{"formula": "(110) surface of tungsten, initially bare, with 3.5 oxygen atoms added per square nanometer", "case": "recoil ejection of WO from the surface, collective kick of the WO unit (shared ligands in) along the surface normal, outward, 10 W–W and 2 O–W bonds to the surface, W at −1.15 Å relative to the highest atom, 0.85 nm² cell, 0 K, one 11.77 eV trajectory, departing species = kicked atoms with ligands that went along, minus any shed", "xc": "r2SCAN molecular dynamics", "restoring force on the departing fragment at 195.16 fs [eV/Å]": 2.04, "restoring force on the departing fragment at 267.15 fs [eV/Å]": 1.93, "restoring force on the departing fragment at 363.15 fs [eV/Å]": 0.81}
{"formula": "chlorinated monoclinic HfO₂(1̄11) with 2.3 terminal and 6.9 bridging Cl per nm²", "case": "recoil ejection of HfCl from the surface, HfCl launched outward along the surface normal with 22.82 eV, all its atoms at one velocity, 5 Hf-O and 1 Hf-Cl surface bonds, Hf 2.30 Å below the highest atom, 1.31 nm² cell at 0 K, single run, the outgoing fragment being the kicked atoms with any ligands still hanging on, minus any that broke away", "xc": "r2SCAN molecular dynamics", "restoring force on the departing fragment at 13.02 fs [eV/Å]": 4.45, "restoring force on the departing fragment at 23.43 fs [eV/Å]": 5.60, "restoring force on the departing fragment at 36.77 fs [eV/Å]": 6.52, "restoring force on the departing fragment at 51.66 fs [eV/Å]": 7.25, "restoring force on the departing fragment at 67.17 fs [eV/Å]": 7.01, "restoring force on the departing fragment at 85.72 fs [eV/Å]": 5.48}
{"formula": "monolayer of MoS₂ with S replaced by F at 2.9 per nm²", "case": "recoil ejection of MoF from the surface, outward-normal kick to the whole MoF group incl. shared ligands, 3 Mo-S, 2 Mo-F and 1 F-Mo bonds to the surface, Mo 1.51 Å below the highest atom, 1.40 nm² cell, 0 K, one trajectory, 11.29 eV recoil, departing fragment = kicked atoms plus ligands that stayed on them, minus any that broke away", "xc": "r2SCAN molecular dynamics", "restoring force on the departing fragment at 13.73 fs [eV/Å]": 9.92, "restoring force on the departing fragment at 28.15 fs [eV/Å]": 2.60, "restoring force on the departing fragment at 46.95 fs [eV/Å]": 1.22, "restoring force on the departing fragment at 65.55 fs [eV/Å]": 0.90, "restoring force on the departing fragment at 88.39 fs [eV/Å]": 0.17, "restoring force on the departing fragment at 108.01 fs [eV/Å]": 1.42}
{"formula": "reconstructed variant of F-bearing amorphous SiO₂", "case": "recoil ejection of SiF from the surface, single trajectory, 23.14 eV kick to the whole SiF group along the outward normal (3 Si-O surface bonds, Si 1.22 Å below the topmost atom), 1.45 nm² cell at 0 K, fragment taken as the kicked atoms with the ligands they carried, less any lost on the way", "xc": "r2SCAN molecular dynamics", "remark": "a learned potential made the glass", "restoring force on the departing fragment at 72.21 fs [eV/Å]": 3.79, "restoring force on the departing fragment at 102.9 fs [eV/Å]": 3.32, "restoring force on the departing fragment at 136.59 fs [eV/Å]": 1.73}
{"formula": "initially bare TiN(100) slab with O in place of N at 8.4 per nm²", "case": "recoil ejection of TiO3 from the surface, collective outward surface-normal recoil of 23.21 eV on TiO₃ with its co-shared ligands, 2 Ti-N and 12 O-Ti substrate bonds, Ti 0.36 Å below the highest atom, 0.71 nm² cell, 0 K, one trajectory, ejecta = kicked atoms and ligands that came along, less those that separated", "xc": "r2SCAN molecular dynamics", "restoring force on the departing fragment at 7.99 fs [eV/Å]": 6.25, "restoring force on the departing fragment at 16.32 fs [eV/Å]": 6.96, "restoring force on the departing fragment at 24.79 fs [eV/Å]": 7.82, "restoring force on the departing fragment at 34.92 fs [eV/Å]": 7.67, "restoring force on the departing fragment at 47.18 fs [eV/Å]": 4.78, "restoring force on the departing fragment at 60.99 fs [eV/Å]": 4.54}
{"formula": "(111) surface of aluminum, initially bare, with 14.5 fluorine atoms added per square nanometer", "case": "recoil ejection of AlF from the surface, kick along the outward normal to the group AlF as a whole, which has 1 Al-Al and 4 Al-F bonds to the surface and whose Al lies 1.46 Å below the highest atom, 0.83 nm² cell at 0 K, one trajectory after a recoil of 8.315 eV, the departing fragment being the kicked atoms with any ligands that hung on them, less any that have broken away", "xc": "r2SCAN molecular dynamics", "restoring force on the departing fragment at 9 fs [eV/Å]": 5.29, "restoring force on the departing fragment at 20.97 fs [eV/Å]": 5.16, "restoring force on the departing fragment at 34.83 fs [eV/Å]": 2.20, "restoring force on the departing fragment at 55.68 fs [eV/Å]": 1.09, "restoring force on the departing fragment at 79.76 fs [eV/Å]": 0.58, "restoring force on the departing fragment at 105.59 fs [eV/Å]": -0.07}